| compound | space group | case | method | work function [eV] |
|---|---|---|---|---|
| NiAuSnBi | P3m1, #156 | (11-20) slab, 6.3 Å film | PBEsol | 4.49 |
| RbK2PtO4 | I-4m2, #119 | (100) slab, 12.7 Å film | WC | 4.25 |
| Hf3Zr3AuSb2 | P-62m | (10-10) surface, 13.3 Å film | EV93 | 3.54 |
| ScZrN2 | R-3m | (11-20) surface, 8.0 Å film | HSE06 | 2.13 |